crystal & symmetry & functional & net spin moment [μB/atom] \\
\hline
Fe$_{10}$YZr & No. 47 & DFT-r2SCAN & 1.95 \\
Fe$_2$Pd$_8$V & No. 12 & DFT-r2SCAN & 0.53 \\
Co$_2$FeSe$_4$ & No. 8 & DFT-r2SCAN & 0.00 \\
Cu$_3$F$_{10}$Fr$_4$ & No. 12 & DFT-r2SCAN & 0.18 \\
double perovskite NbO$_6$Sr$_2$Yb & - & DFT-r2SCAN & 0.00 \\
In$_3$Mg$_2$S$_8$Ti & No. 166 & DFT-r2SCAN & 0.07 \\
Ba$_2$O$_6$UY & No. 87 & r2SCAN+U & 0.10 \\
LiCe5Te8 & C2 & r2SCAN+rVV10 & 0.07 \\